DFT results

* monoclinic F<sub>2</sub>In (C2/c, monoclinic), at a temperature of 300 K: DFT-r2SCAN lattice contribution to the thermal conductivity 1.0 W m⁻¹ K⁻¹, k<sub>L</sub> (no isotope scattering) 1.0 W m⁻¹ K⁻¹, κ<sub>L</sub> at 100 nm grain size 0.92 W m⁻¹ K⁻¹, lattice thermal diffusivity (D<sub>lat</sub>) 0.44 mm²/s, volumetric specific heat at constant volume 2.25 MJ/(m³ K), heat-capacity-weighted anharmonic phonon linewidth as a percentage of frequency 8.0
* monoclinic KNbNd<sub>2</sub>O<sub>6</sub> (C2/m, monoclinic), at a temperature of 600 K: DFT-r2SCAN lattice contribution to the thermal conductivity 2.4 W m⁻¹ K⁻¹, k<sub>L</sub> (no isotope scattering) 2.4 W m⁻¹ K⁻¹, κ<sub>L</sub> at 100 nm grain size 2.0 W m⁻¹ K⁻¹, lattice thermal diffusivity (D<sub>lat</sub>) 0.92 mm²/s, volumetric specific heat at constant volume 2.57 MJ/(m³ K), heat-capacity-weighted anharmonic phonon linewidth as a percentage of frequency 5.4
* monoclinic Br<sub>2</sub>ClNY<sub>2</sub> (C2/m, monoclinic), at a temperature of 300 K: r2SCAN+rVV10 lattice contribution to the thermal conductivity 3.8 W m⁻¹ K⁻¹, k<sub>L</sub> (no isotope scattering) 3.8 W m⁻¹ K⁻¹, κ<sub>L</sub> at 100 nm grain size 2.8 W m⁻¹ K⁻¹, lattice thermal diffusivity (D<sub>lat</sub>) 2.4 mm²/s, volumetric specific heat at constant volume 1.57 MJ/(m³ K), heat-capacity-weighted anharmonic phonon linewidth as a percentage of frequency 1.5
* orthorhombic FO<sub>3</sub>V<sub>2</sub> (Amm2, orthorhombic), at a temperature of 600 K: r2SCAN+U lattice contribution to the thermal conductivity 7.9 W m⁻¹ K⁻¹, k<sub>L</sub> (no isotope scattering) 7.9 W m⁻¹ K⁻¹, κ<sub>L</sub> at 100 nm grain size 6.4 W m⁻¹ K⁻¹, lattice thermal diffusivity (D<sub>lat</sub>) 2.2 mm²/s, volumetric specific heat at constant volume 3.67 MJ/(m³ K), heat-capacity-weighted anharmonic phonon linewidth as a percentage of frequency 2.8
* rhombohedral Ba<sub>4</sub>NiO<sub>6</sub> (R-3c, rhombohedral), at a temperature of 300 K: r2SCAN+U lattice thermal conductivity along the a axis 2.9 W m⁻¹ K⁻¹, lattice thermal conductivity κ<sub>l</sub> in the b direction 2.9 W m⁻¹ K⁻¹, lattice thermal conductivity along [001] 3.3 W m⁻¹ K⁻¹
* monoclinic Ge<sub>2</sub>MgO<sub>6</sub>Zn (C2/c, monoclinic), at a temperature of 600 K: DFT-r2SCAN lattice thermal conductivity along the a axis 2.7 W m⁻¹ K⁻¹, lattice thermal conductivity κ<sub>l</sub> in the b direction 2.4 W m⁻¹ K⁻¹, lattice thermal conductivity along [001] 3.4 W m⁻¹ K⁻¹
* tetragonal N<sub>2</sub>O<sub>5</sub>Zr<sub>4</sub> (I4cm, tetragonal), at a temperature of 300 K: DFT-r2SCAN lattice thermal conductivity along the a axis 6.6 W m⁻¹ K⁻¹, lattice thermal conductivity κ<sub>l</sub> in the b direction 6.6 W m⁻¹ K⁻¹, lattice thermal conductivity along [001] 7.1 W m⁻¹ K⁻¹
* monoclinic GeS (P2<sub>1</sub>/m, monoclinic), at a temperature of 300 K: r2SCAN+rVV10 lattice thermal conductivity along the a axis 3.4 W m⁻¹ K⁻¹, lattice thermal conductivity κ<sub>l</sub> in the b direction 7.9 W m⁻¹ K⁻¹, lattice thermal conductivity along [001] 2.1 W m⁻¹ K⁻¹; vs experiment: GeS (Pnma): thermal conductivity 2 W/(m K) (single crystal, 298 K, approximate)